Calculated properties

In the lab, AgGaP2Se6 (α, orthorhombic, Pbca) shows a band gap of 2.6 eV. Calculations on AgGaP2Se6 (P-31c) with CAM-B3LYP yield a computed largest energy gap near the Fermi level of 4.293 eV and a computed E_gap (HOMO-LUMO) of 4.293 eV.
Calculations on NaAg3S2 (Fd-3m) with r2SCAN meta-GGA yield a computed largest energy gap near the Fermi level of 1.444 eV and a computed E_gap (HOMO-LUMO) of 1.444 eV.
Calculations on alpha-cristobalite-type beryllium fluoride with WC yield a computed largest energy gap near the Fermi level of 8.484 eV and a computed E_gap (HOMO-LUMO) of 8.484 eV.
Calculations on the neutral point defect V_{B} (next to 3 N) in B5N4P (Imm2) (70 atoms per supercell) with r2SCAN meta-GGA yield a computed largest energy gap near the Fermi level of 0.429 eV and a computed E_gap (HOMO-LUMO) of 0.000 eV.